Calculated properties

With PET-OMat, harmonic, on a structure that the potential relaxed and DFT didn't, we obtain for trigonal RuTi4Ge (No. 164) a minimum optical mode frequency at Γ from a machine-learning force field (MLFF, imaginary modes negative) of 46 cm-1, a maximum phonon frequency at Γ from a machine-learned interatomic potential (no NAC) of 291 cm-1, a minimum phonon frequency over cell-doubling q-points with a machine-learned interatomic potential (negative values denote imaginary frequencies) of 23 cm-1, a most negative phonon frequency (MLIP, 0 if no imaginary modes) of 0 cm-1, an upper limit of the phonon spectrum predicted by an ML potential of 308 cm-1 and an average phonon frequency from a machine-learning interatomic potential of 189 cm-1.
Calculations on CoCu2GeAs3 (Imm2) with r2SCAN+rVV10 yield a formation energy of 0.1 eV/atom.
Calculations on SrYO2 (P21/m) with DFT-r2SCAN yield a density of 4.71 g/cm3, an energy above the lowest-energy combination of other phases of 144 meV atom⁻¹, an E_coh per atom of 5.93 eV/atom and an electronic DOS g(EF) of 0.14 per eV per atom.
With r2SCAN+rVV10, we obtain for rhombohedral Ag3K3As2 (No. 166) a K0 of 29 GPa.
With PET-MAD, harmonic, on a structure that the potential relaxed and DFT didn't, we obtain for orthorhombic Ni2SbP (No. 62) a minimum optical mode frequency at Γ from a machine-learning force field (MLFF, imaginary modes negative) of 58 cm-1, a maximum phonon frequency at Γ from a machine-learned interatomic potential (no NAC) of 374 cm-1, a minimum phonon frequency over cell-doubling q-points with a machine-learned interatomic potential (negative values denote imaginary frequencies) of 33 cm-1, a most negative phonon frequency (MLIP, 0 if no imaginary modes) of 0 cm-1, an upper limit of the phonon spectrum predicted by an ML potential of 379 cm-1 and an average phonon frequency from a machine-learning interatomic potential of 194 cm-1.
With DFT-r2SCAN, we obtain for rhombohedral FeGe2As (No. 160) a cell volume per atom of 22 Å³ per atom.
Calculations on tetragonal PtRa2O2 (No. 139) with DFT-r2SCAN yield a computed E_gap of 1.1 eV.
With r2SCAN+rVV10, we obtain for trigonal Sb2B3N3Te2S (No. 150) a density of 4.60 g/cm3, an energy above the lowest-energy combination of other phases of 26 meV atom⁻¹ and an E_coh per atom of 5.10 eV/atom.
Calculations on AlTi2C MAX phase (No. 194) with DFT-r2SCAN yield a logarithmic average phonon frequency ω_log in r2SCAN of 35.2 meV and a λ⟨ω²⟩ (r2SCAN) of 291 meV².
Calculations on hexagonal Nb4TiTe2S6 (No. 194) with DFT-r2SCAN yield a formation energy of -1.2 eV/atom.
With r2SCAN+U, we obtain for monoclinic RhFeLa2O6 (No. 14) a density of 7.17 g/cm3 and an energy above the lowest-energy combination of other phases of -2 meV atom⁻¹.
Calculations on monoclinic PtY2Se5 (No. 11) with r2SCAN+rVV10 yield a cell volume per atom of 23 Å³ per atom.